When a substitutional Sr impurity at the Si site in 4H-SiC (4H structure, k site of the Si sublattice, defect charge -2, 1e20 defects per cm³, phonon-carrier scattering excluded) is calculated with PBEsol (partly with r2SCAN force constants) + T-matrix and Boltzmann transport (remark: the same calculation in r2SCAN missed its lab check on dopants that give free carriers; the defect's scattering is probably a little low; from a small supercell, whose images affect the defect strongly), the avg. phonon-defect relaxation rate 1/τ_def (f = 2 THz) is 4.2 ns⁻¹, the avg. phonon-defect relaxation rate 1/τ_def (f = 3 THz) is 860 ns⁻¹, the avg. phonon-defect relaxation rate 1/τ_def (f = 4 THz) is 85 ns⁻¹, the avg. phonon-defect relaxation rate 1/τ_def (f = 6 THz) is 70 ns⁻¹, the avg. phonon-defect relaxation rate 1/τ_def (f = 8 THz) is 130 ns⁻¹ and the avg. phonon-defect relaxation rate 1/τ_def (f = 12 THz) is 110 ns⁻¹.